Calculated properties

Within r²SCAN+rVV10, the band of the symmetric N-H stretch of hydrogen-bonded NH2 bonded to Si (one mode per cell) at the reacting site after the step N-H* + Hf(MeCp)2Me(OMe) → N-Hf(MeCp)2(OMe)* + CH4 on (0001) face of beta-Si3N4 carrying 6.0 NH2 sites and 6.0 NH sites per nm² (1.5 nm² cell) (remark: such values missed their lab check in r2SCAN+rVV10; the product may have lower forms; rough for a hydrogen-bonded group) is found to have an anharmonic wavenumber (Morse estimate) of 3330 cm-1.